formula; space group; system; method; result
SnAu₂Ti; P4/mmm; neutral gold vacancy, supercell of 32 atoms; PBEsol; average DOS within approximately ±0.4 eV of the Fermi level 0.730 states/eV per atom
Nb2CoIr5; I4/mmm; -; r2SCAN; cell volume per atom 14 Å3/atom
Sn₄ZrS₁₀; C2/m; -; rVV10; lowest zone-center optical phonon frequency (negative if imaginary) 34.36 cm^-1
ZnMg₂Ba₃; P4/mmm; -; M11-L; average DOS within approximately ±0.4 eV of the Fermi level 1.166 states/eV per atom
CoTiSr₄O₈; Cmmm; neutral oxygen vacancy (next to 1 Co), supercell of 28 atoms; r2SCAN; "mean radial displacement of the defect's first coordination shell (positive outward) 0.178 angstrom; largest host-atom relaxation distance 0.209 angstrom"
(101̄0) Pd₆Ca₂As₃ surface; P6̄2m; d_slab = 12.6 Å; r2SCAN; electron work function 3.9 eV
MoTaS₄; Pc; -; TASK; average DOS within approximately ±0.4 eV of the Fermi level 0.401 states/eV per atom
(010) Al₆NiFe₅ surface; Cmmm; d_slab = 6.0 Å; PBEsol; "average DOS within approximately ±0.2 eV of the Fermi level 1.106 states/eV per atom; spin polarization around the Fermi energy -54.75 %; largest local spin magnetic moment μ_spin 1.829 Bohr magnetons"